| compound | case | theory | remark | log10(r_net / s⁻¹) per site at 150 °C, competing reactions neglected | log10(r_net / s⁻¹) per site at 250 °C, competing reactions neglected | log10(r_net / s⁻¹) per site at 350 °C, competing reactions neglected |
|---|---|---|---|---|---|---|
| amorphous HfO2 with 6.7 OH/nm² | reaction O-H* + Hf(MeCp)2Me2 → O-Hf(MeCp)Me2* + MeCpH (Hf(MeCp)2Me2 = dimethylbis(methylcyclopentadienyl)hafnium) at a full inhibitor layer of acetic acid (bound by AcOH + OH* → C2H3O2* + H2O; 6.7 per nm²), less one molecule per cell,, 1.19 nm² cell, gas at 10 Pa | transition-state theory on rev-vdW-DF2//r2SCAN+rVV10 | not checked against measurements; a higher saddle may lie on the way; a surface atom is drawn up, over an unknown barrier; from a constrained structure, not a true saddle; one patch of a glass that a learned potential made; the true top may be higher; with estimated vibrations | -23.4 | -19.5 | -16.7 |